Calculated properties

trigonal Mn$_{7}$Al$_{2}$ (P$\bar{3}$m1) by DFT-r2SCAN (remark: doubtful) => energy of formation -0.06 eV/atom
Zr2RuZn (P4/mmm) by PET-MAD-S 1.6 (machine-learned potential) => energy of formation -0.45 eV/atom